Simulation summary

Q: What does DFT (LDA) give for NaNbO3 (P4mm) (+1.8% shear strain between [001] and [110])?
A: The E_strained − E_unstrained is 0.465 meV/atom and the shear stress τ is 0.806 GPa.

Task: estimate the PET-OMat-S (machine-learned potential) result for Cs₂PbS₄Zn₂ (C2/m, #12) (biaxially strained by +0.8% in the (001) plane).
Answer: E_strained − E_unstrained 0.655 meV/atom and avg. in-plane stress (+ = tension) 0.458 GPa

Q: What does DFT (LDA) give for B1 BaO (shear strain of +3% between the [001] and [110] directions)?
A: The E_strained − E_unstrained is 2.119 meV/atom and the shear stress τ is 1.113 GPa.

Task: estimate the DFT-PBEsol result for Sr2SnO4 (P21/c) (+0.8% uniaxial strain along [010]).
Answer: E_strained − E_unstrained 0.342 meV/atom and stress along the uniaxial loading direction (positive for tension) 0.974 GPa